First-principles data

ordered Hf0.5Zr0.5O2 (Pc, no. 7), W(Hf)-Mg(Hf) complex, polar orthorhombic phase, Hf and Zr in alternate (001) planes, charge -2, spin 1, about C1 symmetry, nucleus: Zr with 7 O at 2.07 to 2.31 Å, 3.4 Å from the atom with the most spin; r²SCAN on HSE06 geometries (remark: not checked against measurements); C_Q(⁹¹Zr): -20.2 MHz
baddeleyite (zirconia), Si(Zr)-Si(Zr) complex, charge -1, spin 1/2, about C1 symmetry, nucleus: Zr with 7 O at 2.02 to 2.29 Å, 3.26 Å from the atom with the most spin; HSE06 (remark: not checked against measurements; this charge is never the stable one); C_Q(⁹¹Zr): 23.5 MHz; EFG asymmetry parameter η: 0.81
wurtzite aluminum nitride, N(i)-Zr(Al) complex, charge -1, spin 1/2, about C1 symmetry, nucleus: Zr with 5 N at 2.04 to 2.13 Å, part of the defect, 2.04 Å from the atom with the most spin; DD-PBE0 on HSE06 geometries (remark: this charge is never the stable one); C_Q(⁹¹Zr): -48.3 MHz; spin-up minus spin-down electron count in the atom's Voronoi cell: -0.008 electrons
zirconium silicate (ZrSiO4) (I41/amd, no. 141), V(O)-N(O) complex, charge +2, spin 1/2, about Cs symmetry, nucleus: Zr with 6 O at 2.01 to 2.22 Å and 1 N at 2.28 Å, 2.28 Å from the atom with the most spin; PBEsol on HSE06 geometries; C_Q(⁹¹Zr): -58.6 MHz; spin-up minus spin-down electron count in the atom's Voronoi cell: -0.014 electrons
ferroelectric orthorhombic hafnium oxide, V(O)-Zr(Hf) complex, charge -1, spin 1/2, on the O site with 4 Hf at a mean 2.18 Å, about C1 symmetry, nucleus: Zr with 6 O at 2.10 to 2.42 Å, part of the defect and with the most spin; HSE06 (remark: not checked against measurements; the electron may be partly the host's own; the sign means little, as η is near 1); C_Q(⁹¹Zr): 17.7 MHz; EFG asymmetry parameter η: 0.94
carbon (C) (Fd-3m, no. 227), Zr(C) defect, charge -1, spin 1/2, about D2d symmetry, nucleus: Zr with 12 C at 1.93 to 2.60 Å, part of the defect and with the most spin; DD-PBE0 on HSE06 geometries (remark: not checked against measurements); C_Q(⁹¹Zr): -20.8 MHz
hexagonal La2O3 (P-3m1), Si on La's site next to Zr on La's site, charge +1, spin 1/2, about Cs symmetry, nucleus: Zr with 5 O at 2.04 to 2.45 Å and 1 Si at 3.09 Å, part of the defect and with the most spin; HSE06 (remark: not checked against measurements; this charge is never the stable one); C_Q(⁹¹Zr): -73.8 MHz; EFG asymmetry parameter η: 0.01
corundum (alumina), Zr(Al)-N(O) complex, charge -1, spin 1/2, about C1 symmetry, nucleus: Zr with 1 N at 2.06 Å and 5 O at 2.07 to 2.22 Å, part of the defect and with the most spin; DD-PBE0 on HSE06 geometries (remark: not checked against measurements; the sign means little, as η is near 1); C_Q(⁹¹Zr): -24.4 MHz
cubic yttrium oxide, Zr(Y)-Hf(Y) complex, charge +1, spin 1/2, on the Y site with 6 O at a mean 2.28 Å and the Y site with 6 O at a mean 2.28 Å, about C1 symmetry, nucleus: Zr with 6 O at 2.11 to 2.26 Å, part of the defect and with the most spin; r²SCAN on HSE06 geometries (remark: not checked against measurements); C_Q(⁹¹Zr): -27.4 MHz